A surface N atom (bonded to 2 H and Si, and to Ti of the adsorbate; donating 2 H bonds to N; 0.8 Å below the adsorbate-free surface's top heavy atom) beside intact adsorbed Ti(NMe2)4 on a-Si₃N₄ with 4.3 NH₂/nm² and 4.3 NH/nm² (θ = 0.86 nm⁻²) was studied in PBEsol ΔSCF on r2SCAN+rVV10 geometries (remark: its lab check passed, but had no case like this; one small patch, and a learned potential made the glass; the surface is metastable, as it has a lower form; partly dissociated, with a bond stretched by over 18%; a bond of the surface opens), where its N 1s core-electron binding energy (CEBE) from the adsorbate-free substrate's vacuum level on a scale anchored to one measured line equals 402.39 eV and its N 1s binding energy shift relative to the substrate peak equals 1.23 eV.
Within PBEsol ΔSCF on r2SCAN+rVV10 geometries, an N atom (in a molecule with no bond to the surface; bonded to H and 2 C; accepting an H bond from O) of intact adsorbed HNMe2 on SiO₂(101) (α-cristobalite, single SiOH: 4.9 nm⁻²) (θ = 0.61 nm⁻²) (remark: its lab check passed, but had no case like this) is found to have a N 1s core-electron binding energy (CEBE) from the adsorbate-free substrate's vacuum level on a scale anchored to one measured line of 405.29 eV.